First-principles data

With optB88-vdW, we obtain for neutral interstitial Ba in Ba2Au3Sn4Bi [P-4m2] (30-site supercell) a density of states within about 0.4 eV of the Fermi level of 0.407 states/eV per atom.

With vdW-DF3-opt2, we obtain for a neutral As-on-Bi antisite defect in Bi2AsSe [R-3m] (28-site supercell) a density of states within about 0.4 eV of the Fermi level of 0.483 states/eV per atom.

Calculations on a substitutional La impurity at the Y site in Y2IrPt3Al4 [P-4m2] (site fraction 1/8) with r2SCAN+D3(BJ) yield a density of states within about 0.4 eV of the Fermi level of 0.511 states/eV per atom.

Calculations on a substitutional P impurity at the Te site in Cu2AlTeSe2 [Cm] (site fraction 1/6) with HISS yield a density of states within about 0.4 eV of the Fermi level of 0.457 states/eV per atom.

With MS-B86bl, we obtain for a neutral Zr vacancy in Sc2ZrAl5 [I4/mmm] (32-site supercell) a density of states within about 0.4 eV of the Fermi level of 0.506 states/eV per atom.

With r2SCAN, we obtain for TaNbRu5Co [P4/mmm] a density of states within about 0.4 eV of the Fermi level of 1.060 states/eV per atom.

Calculations on Mn substituting for Cu in Cu3Sn [P63/mmc] (1 in 18) with BEEF-vdW yield a density of states within about 0.4 eV of the Fermi level of 0.313 states/eV per atom, a spin polarisation near the Fermi level of -10.25 %, a net spin moment of the cell of 3.563 μB and a largest spin moment on one atom of 3.422 μB.

Calculations on HfTaB4 [P6/mmm] with HSE06 yield a density of states within about 0.4 eV of the Fermi level of 0.200 states/eV per atom.

With HSE06, we obtain for CoMoP2 [P6_3/mmc] a density of states within about 0.4 eV of the Fermi level of 0.312 states/eV per atom.

Calculations on a substitutional Zr impurity at the Y site in Mg2Y [I4_1/amd] (site fraction 1/8) with HSE06 yield a density of states within about 0.4 eV of the Fermi level of 0.713 states/eV per atom.

With r2SCAN, we obtain for a substitutional Cu impurity at the Ni site (site 1 of 4) in Ni2InSn [Pmm2] (site fraction 1/12) (remark: doubtful: the average over energy may be far from the value at the Fermi level itself, and can even change the other way) a density of states within about 0.4 eV of the Fermi level of 0.467 states/eV per atom.

With r2SCAN, we obtain for a neutral Al vacancy in Zn3Al [P4/mmm] (32-atom cell) a density of states within about 0.4 eV of the Fermi level of 0.268 states/eV per atom.

With optB88-vdW, we obtain for Nb4Si3 [I4/mmm] a density of states within about 0.4 eV of the Fermi level of 0.542 states/eV per atom.

Calculations on InGa4P2Sb3 [R3m] with PBEsol yield a density of states within about 0.4 eV of the Fermi level of 0.048 states/eV per atom.

Calculations on Ir3Zn [I4/mmm] with r2SCAN yield a density of states within about 0.4 eV of the Fermi level of 0.574 states/eV per atom.

Calculations on a neutral O interstitial in BaIrRhO6 [P312] (27-atom cell) with PBEsol yield a density of states within about 0.4 eV of the Fermi level of 0.647 states/eV per atom.